Computed values

Q: What does r2SCAN on r2SCAN+rVV10 geometries give for a C atom (bonded to 4 C; one of 2 alike) of intact adsorbed 2,2,6,6-tetramethyl-3,5-heptanedione (enol) on hydroxylated monoclinic HfO2(-111), with 2.3 terminal OH and 2.3 bridging OH per nm² (coverage 0.57 per nm²) (remark: at best metastable, as a reacted form is lower)?
A: The Bader charge of C (ground state) is 0.07 e, the Bader charge of C (with the core hole, counting its charge) is -1.00 e, the adsorbate's gain of Bader electrons with the core hole (which overstates the charge transfer) is 0.09 and the range of the initial-state C 1s shifts over the like atoms (highest less lowest) is 0.12 eV.

Q: What does rev-vdW-DF2 give for an ordered monolayer of the alkyne C12H5F17 (R-C≡CH → RCC* + ½ H2, R = 1H,1H,2H,2H-perfluorodecyl) on pristine Rh(111) (grafting density 2.3 molecules/nm², 1 per simulation cell) (remark: this kind of calculation missed its lab check; such changes were mostly too negative)?
A: The change in work function on coating is -0.04 eV.

Task: estimate the rev-vdW-DF2 on r2SCAN+rVV10 geometries result for one N2 molecule in amorphous GeSe (at one cell's lowest site, centred 2.8 Å from the nearest atom of the undisturbed glass, closest contact N to Se 2.94 Å) (remark: not checked against measurements; a learned potential made the glass).
Answer: solution energy (from the free gas, negative if bound) 0.34 eV

Q: What does r2SCAN+rVV10 give for a short-circuited ZrN(111)/Zn$_{0.67}$Mg$_{0.33}$O(0001)/ZrN(111) capacitor with a wurtzite film and Zr-terminated electrodes (8 cation planes, zigzag-chain alloy, strained NaCl-structure ZrN electrodes, single domain, cation planes numbered from the interface behind the polarization) (remark: not checked against measurements; an interface reacted)?
A: The density of states at the Fermi level in cation plane 7 is 0.0064 per eV per cation and the density of states at the Fermi level in cation plane 8 is 0.015 per eV per cation.